DFT results

With r²SCAN+SOC, we obtain for the (100) surface of V5Mo2 (C2/m) (13.4 Å film) a mean density of states in a window of roughly ±0.2 eV centred on E_F of 1.072 states/eV per atom.

With r2SCAN, we obtain for hcp Ba (P63/mmc) a mean density of states in a window of roughly ±0.2 eV centred on E_F of 1.587 states/eV per atom and an avg. Fermi velocity v_F of 2.672 10⁵ m/s.